According to PBE0-D3(BJ)/SMD//B3LYP-D4 with no outer waters, the aqueous conversion of [Hg(NO3)(H2O)5]⁺ (octahedral, singlet, ligand bound by 1 O) to [Hg(NO3)(H2O)3]⁺ (trigonal bipyramidal, singlet, ligand bound by 2 O) (balanced by liquid water; ligand, in any protonation state: nitrate) (remark: not checked against measurements) has a standard-state Gibbs free energy change (25 °C) of -2.1 kJ mol⁻¹.